First-principles data

Task: estimate the optB88-vdW//r²SCAN+rVV10 result for the reaction O-[C5H13O2Si]* + HfCp(NMe2)3 → O-Hf(C5H5)(NMe2)2* + [C5H13O2Si]NMe2* (HfCp(NMe2)3 = (cyclopentadienyl)tris(dimethylamido)hafnium) at a full inhibitor layer of trimethoxy(propyl)silane (bound by Si(nPr)(OMe)3 + H* → SiC5H13O2* + CH4O; 2.5 per nm²), less one molecule per cell, on a-HfO2 (6.7 OH/nm²) (lateral cell area: 1.19 nm²) (remark: not checked against measurements; one patch of a glass that a learned potential made; other bonds change too).
Answer: reaction energy from the separated reactants to the adsorbed products -0.39 eV

Q: What does optB88-vdW//rev-vdW-DF2 give for CH4 adsorbed on Si-terminated ZrSi2(021) (axes c < a < b) (remark: the same calculation in rev-vdW-DF2 missed its lab check)?
A: The adsorption energy (negative values indicate binding) is -0.16 eV.

Task: estimate the HSE06 on r²SCAN geometries result for a Zn atom (bonded to 5 O at 2.03 to 2.31 Å) in In-Ga-Zn oxide (amorphous, 1:1:4 metal atomic ratio) (no defects, quench #1) (remark: such values missed their lab check; a learned potential made the glass).
Answer: QCC C_Q for Zn-67 27.3 MHz

Q: What does r²SCAN ΔSCF on r²SCAN+rVV10 geometries give for an F atom (in C5HF6O2; bonded to C; one of 6 alike) of reacted hexafluoroacetylacetone (enol) (split into C5HF6O2 (on Mo) and H (on O)) on (110) surface of molybdenum with a 2×1 superstructure of oxygen in threefold hollows at half-monolayer coverage (0.89 nm⁻² coverage) (remark: not checked against measurements; other products may be lower)?
A: The core-level F 1s binding-energy shift (relative to F bonded to C in gaseous Hhfac, 1.32 Å from its heavy neighbour, after adding the adsorbate-free surface's work function) is -2.37 eV, the initial-state part of the F 1s shift (relative to F bonded to C in gaseous Hhfac, 1.32 Å from its heavy neighbour, after adding the adsorbate-free surface's work function) is -0.08 eV and the final-state (screening) part of the F 1s shift (relative to F bonded to C in gaseous Hhfac, 1.32 Å from its heavy neighbour, after adding the adsorbate-free surface's work function) is -2.29 eV.

Task: estimate the harmonic transition-state theory on RPBE//rev-vdW-DF2 result for the MoBr4* + SiCl3* → MoBr3* + SiBrCl3* step on the (110) surface of Mo3Si with Si termination.
Answer: log₁₀(k1/s⁻¹), forward step, per site with θ = 1 for each adsorbed reactant, T = 200 °C 2.4, log₁₀(k1/s⁻¹), forward step, per site with θ = 1 for each adsorbed reactant, T = 300 °C 4.2 and log₁₀(k1/s⁻¹), forward step, per site with θ = 1 for each adsorbed reactant, T = 400 °C 5.4

Task: estimate the r²SCAN+rVV10 result for the reaction SiH3(NiPr2) → C6H16NSi* + H* (by C-H scission; SiH3(NiPr2) = (diisopropylamino)silane) at a full inhibitor layer of aniline (bound by aniline → C6H6N* + ½ H2; 5.4 per nm²), less one molecule per cell, on clean Cu(111) (lateral cell area: 1.48 nm²) (remark: not checked against measurements).
Answer: transition-state energy referenced to the reactants at infinite separation 2.16 eV, activation barrier relative to the adsorbed state 2.55 eV, ΔE‡ shift of the TS level by the inhibitor (inhibited − uninhibited, best site on each) 2.31 eV and reaction energy from the separated reactants to the adsorbed products 1.86 eV

Q: What does PBEsol on rescaled r²SCAN geometries (VASP) give for Hf on Al's site at the coherent twin boundary on (111) in Al (space group Fm-3m) (remark: not checked against measurements; the reference site may not be converged)?
A: The E_seg at the site nearest the fault plane, negative for binding is -0.046 eV.

Q: What does r2SCAN give for a Co substitutional in diamond-cubic germanium (total magnetic moment 2 μB for q = -1 and 3 μB for q = -2) (remark: depends on the cell's size; this level is far from its measurements; such values missed their lab check)?
A: The luminescence band width at 0 K for capture of an electron by the defect with charge -1 is 0.05 eV.

Task: estimate the r2SCAN result for an O atom (bonded to 3 In; to 4 In without the defect; 1.87 Å from the defect) at an O vacancy (charge +2; the missing O was bonded to 2 In and 1 Ga; nearest metals In at 2.1 Å, In at 2.2 Å, Ga at 2.2 Å, In at 3.2 Å and In at 3.9 Å) in amorphous In-Ga-Zn oxide (In:Ga:Zn = 4:1:1) (remark: such values missed their lab check; a learned potential made the glass).
Answer: ¹⁷O C_Q 6.30 MHz and EFG asymmetry parameter η 0.41

Task: estimate the RPBE + defect scattering theory result for Al4Ca (space group I4/mmm) (remark: not checked against measurements; a host atom left its site as it relaxed).
Answer: residual resistivity per at.% of excess Ca (dilute limit, with Al vacancy as the compensating defect, at the 4d Al site) 99.0 μΩ cm

Q: What does ωB97M-V//ωB97X-D3(BJ) give for the reaction Co(CO)(NO)(PH3)(g) → Co(CO)(NO)(g) + PH3(g) (remark: not checked against measurements; spin-contaminated)?
A: The BDE at 0 K is 1.07 eV.

Task: estimate the HSE06 result for interstitial F next to interstitial F in InGaZnO4 (space group P2/m) (Ga and Zn ordered in rows, charge -1, spin 1/2, about Cs symmetry, nucleus: F with 1 Ga at 1.89 Å and 1 Zn at 1.99 Å, part of the defect, 2.61 Å from the atom with the most spin, mean of 2 alike) (remark: this charge is never the stable one; in a test radical the isotropic part was over 25% off the all-electron value).
Answer: principal value of A(¹⁹F) with the smallest magnitude 6.92 MHz, intermediate-magnitude principal value of the ¹⁹F hyperfine tensor -17.7 MHz, principal fluorine-19 hyperfine coupling of greatest magnitude -18.3 MHz and core contribution to the ¹⁹F Fermi-contact hyperfine coupling -2.87 MHz

Task: estimate the rev-vdW-DF2 result for the reaction Si3H8* + I* → SiH3SiH2SiH2* + HI* on Si-terminated TiSi(210) (axes b < c < a) (remark: this method missed its lab check; an adsorbate has partly split).
Answer: energy barrier measured from the isolated adsorbed reactants 1.20 eV

Q: What does ωB97M-V//r²SCAN+rVV10 give for InMe3 adsorbed on fluorinated monoclinic ZrO2(-111), with 18.0 F per nm² (0.75 intact molecules per nm²) (remark: not checked against measurements; partly dissociated, with a bond stretched by over 18%; the surface is metastable, as it has a lower form; at best metastable, as a reacted form is lower in r2SCAN+rVV10; a bond of the surface opens)?
A: The E_ads (negative for stable adsorption) is -0.75 eV.

Q: What does ωB97M-V//ωB97X-D3(BJ) give for the fragmentation of gaseous SiHI2⁺ to SiI2⁺ and a neutral H atom (remark: not checked against measurements)?
A: The E_diss at 0 K is 3.42 eV.

Task: estimate the r²SCAN with HSE06 band edges result for a Ni dopant on a Ga site in wurtzite gallium nitride (space group P6_3mc) (best-case growth conditions for incorporation, μ_Ni = -0.66 eV and μ_Ga = -0.27 eV with the elemental standard states as zero) (remark: not checked against measurements).
Answer: charge-state 0 formation energy (EF at the VB maximum) 3.25 eV, charge-state -1 formation energy (EF at the VB maximum) 5.37 eV, charge-state -2 formation energy (EF at the VB maximum) 9.55 eV and ΔHf (EF = E_VBM + Eg/2) 3.25 eV

Q: What does ωB97X-D3(BJ) give for gaseous PbCl⁻ (triplet, anion of: lead monochloride)?
A: The charge on the Pb atom from Hirshfeld population analysis (HPA) is -0.50 e, the charge on the Cl atom from Hirshfeld population analysis (HPA) is -0.50 e, the spin population (Hirshfeld) of the lead atom is 1.91 and the spin population (Hirshfeld) of the chlorine atom is 0.09.

Task: estimate the transition-state theory on RPBE//r²SCAN+rVV10 result for the etch step (*Ge)(*Si)SiCl2 + Cl2(g) → (*Si)SiCl3 + *GeCl (Cl2 breaking the Si-Ge back bond; once the site has reacted with 1 Cl2; Ge in place of one of the site's Si neighbours) on Si(100)-(2×1), with one Cl on each dimer atom (1.18 nm² cell) (remark: r2SCAN+rVV10 missed its lab check on barriers; a lower path may exist; includes the strain of a crowded layer).
Answer: log10 of the rate per empty site in s⁻¹ for gas-phase reactant at 1 Torr crossing the barrier at 25 °C -20.1, log10 of the rate per empty site in s⁻¹ for gas-phase reactant at 1 Torr crossing the barrier at 250 °C -10.4 and log10 of the rate per empty site in s⁻¹ for gas-phase reactant at 1 Torr crossing the barrier at 600 °C -5.1

Task: estimate the DLPNO-CCSD(T)/CBS//B3LYP-D4 plus ωB97M-V/SMD solvation result for the aqueous cleavage of the Ge-H bond of Ge(SiH3)F2-H (a cluster model of SiGe) by HF (3 further explicit waters, etchant at 1 mol/L, associative path) (remark: this method missed its lab check).
Answer: Gibbs free energy of association of the separated reactants into the reactant complex at 25 °C 27.1 kJ/mol, ΔG‡(TS1) vs. separated reactants (Ge–F formation + H transfer, 25 °C) 32.8 kJ/mol, ΔG(separated reactants → intermediate adduct) at 25 °C 35.7 kJ/mol, Gibbs energy change from the separated reactants to transition state 2 (Ge–H bond scission accompanied by hydrogen transfer) at 25 °C 134.5 kJ/mol and Gibbs free energy change from the separated reactants to the product complex at 25 °C 4.0 kJ/mol

Task: estimate the PBEsol result for rutile-type TiO2 with 2 substitutional Al on the Ti sublattice and 1 vacancy on the O sublattice per 8-formula-unit cell (lowest arrangement found, (101) film strained 50% of the way to the lattice of MoO2, space group P1) (remark: not checked against measurements).
Answer: calculated bandgap energy 2.18 eV

Q: What does ωB97M-V without VV10//ωB97X-D3(BJ) give for gaseous RuF2(OH) (name: difluoro(hydroxo)ruthenium) (remark: not checked against measurements)?
A: The rotationally averaged electronic polarisability in the static limit is 6.03 Å^3.

Task: estimate the PBEsol ΔSCF on HSE06 geometries result for a Hf atom (bonded to 7 O at 2.03 to 2.33 Å; 0.2 Å into the amorphous HfO2 from the interface) in a stack of HfO2 on SiO2 (both amorphous) (remark: atoms' shifts narrowly missed their lab check; one small model of the interface; the frozen core made Hf's shifts 21% too large in test molecules).
Answer: Hf 4f core-level shift with respect to the mean binding energy in the a-HfO2 interior 0.66 eV, initial-state Hf 4f core-level shift with respect to the average line position inside the a-HfO2 0.52 eV and Hf 4f binding-energy shift due to final-state effects (reference: average line inside the amorphous HfO2 film) 0.14 eV

Q: What does PBEsol give for Cl substituting for Mo at the coincidence interface of tetragonal MoSi2(110) with bcc Ta(110) (one solute atom per 1.06 nm², matched at 3:7 surface cells, rotated by 24.7°, Ta strained by 1.4% and -3.1%) (remark: not checked against measurements; an idealized interface, with no sites tried inside the Ta; a lower, rearranged form isn't counted)?
A: The minimum segregation energy over all sites, relative to a substitutional site in bulk MoSi2 (negative if bound) is -2.80 eV.

Q: What does PBE0-D3(BJ) give for the gas-phase reaction BiMe3 + NH3 → BiMe2(NH2) + CH4 (remark: not checked against measurements; the barrier from the reactants' complex may be much higher)?
A: The enthalpy of activation, ΔH‡, at T = 298 K for a single step, with separated reactants as the zero of enthalpy is 165.0 kJ/mol and the ΔS_act at 298 K, 1 bar (one step, reactants at infinite separation) is -134 J/(mol K).